Task: estimate the r2SCAN+rVV10//rev-vdW-DF2 result for CH3CHNHCH3 adsorbed on Ru(10-15) (remark: the same calculation in rev-vdW-DF2 missed its lab check).
Answer: ΔEf (vs. CH₄(g), NH₃(g), H₂(g)) 1.02 eV